{"formula": "In1 Rb3 Sb2", "sg": "Ibam", "xc": "r²SCAN + SOC", "valence-band spin splitting [meV]": 0.00, "spin-splitting parameter α of the valence band [eV Å]": 0.00, "conduction-electron spin splitting [meV]": 0.00, "conduction-band spin-splitting coefficient α [eV Å]": 0.00}